Relaxed structures from a DFT study of the reaction Ti(CH3)Cl3* → Ti(CH3)Cl2* + Cl* on Al-terminated γ-TiAl(110) precovered with 8.8 Cl per nm²

They can include metastable forms and reference structures, such as a clean host or a free molecule. Learned potentials proposed many of the starting structures, and made any amorphous part.

A slab (Al48Cl12Ti36), relaxed in rev-vdW-DF2 with the first 48 atoms held:
96
Lattice="12.1905 0 0 -4.0635 11.2331 0 0 0 25" pbc="T T F"
Al 0 1.404 6
Al 4.064 1.404 6
Al 8.127 1.404 6
Al 0 4.212 6
Al 4.064 4.212 6
Al 8.127 4.212 6
Al 0 7.021 6
Al 4.064 7.021 6
Al 8.127 7.021 6
Al 0 9.829 6
Al 4.064 9.829 6
Al 8.127 9.829 6
Ti 2.032 0 7.404
Ti 6.095 0 7.404
Ti 10.159 0 7.404
Ti 2.032 2.808 7.404
Ti 6.095 2.808 7.404
Ti 10.159 2.808 7.404
Ti -2.032 5.617 7.404
Ti 2.032 5.617 7.404
Ti 6.095 5.617 7.404
Ti -2.032 8.425 7.404
Ti 2.032 8.425 7.404
Ti 6.095 8.425 7.404
Al 0 1.404 8.808
Al 4.064 1.404 8.808
Al 8.127 1.404 8.808
Al 0 4.212 8.808
Al 4.064 4.212 8.808
Al 8.127 4.212 8.808
Al 0 7.021 8.808
Al 4.064 7.021 8.808
Al 8.127 7.021 8.808
Al 0 9.829 8.808
Al 4.064 9.829 8.808
Al 8.127 9.829 8.808
Ti 2.032 0 10.212
Ti 6.095 0 10.212
Ti 10.159 0 10.212
Ti 2.032 2.808 10.212
Ti 6.095 2.808 10.212
Ti 10.159 2.808 10.212
Ti -2.032 5.617 10.212
Ti 2.032 5.617 10.212
Ti 6.095 5.617 10.212
Ti -2.032 8.425 10.212
Ti 2.032 8.425 10.212
Ti 6.095 8.425 10.212
Al 4.061 1.419 11.605
Al 8.16 1.44 11.561
Al 8.127 4.247 11.611
Al 4.035 6.966 11.642
Al 4.03 9.814 11.552
Al 8.142 9.825 11.64
Al 0 1.396 11.674
Al 0.016 4.203 11.69
Al 4.067 4.22 11.676
Al 0.027 7.032 11.663
Al 8.126 7.064 11.674
Al 0.015 9.829 11.671
Ti 6.185 0.087 12.845
Ti 10.136 5.613 12.922
Ti 5.995 11.133 12.942
Ti 10.12 2.834 13.05
Ti 6.181 2.878 12.962
Ti 5.886 8.409 12.977
Ti 2.067 0.04 13.118
Ti 2.086 2.748 13.09
Ti 6.121 5.651 13.128
Ti 2.059 8.426 13.091
Ti -1.969 8.51 13.102
Ti 2.029 5.594 13.153
Al 8.185 1.393 14.276
Al 4.404 1.462 14.338
Al 7.907 9.756 14.264
Al 3.957 9.911 14.286
Al 11.718 1.261 14.449
Al 3.782 7.03 14.521
Al 8.499 4.245 14.557
Al 3.698 4.187 14.746
Al 8.41 7.066 14.696
Al 0.8 10.027 14.788
Cl -1.392 6.896 14.862
Cl 6.254 4.087 15.141
Al -1.014 3.771 15.239
Cl 6.088 7.226 15.206
Cl -1.506 9.918 15.159
Cl 1.6 1.665 15.309
Cl 0.966 5.063 15.521
Al 1.351 7.524 15.65
Cl 4.842 0.482 16.453
Cl 8.512 5.746 16.617
Cl 3.365 7.305 16.822
Cl 3.725 3.824 16.901
Cl 10.935 3.348 17.332
Cl 0.201 7.969 17.434
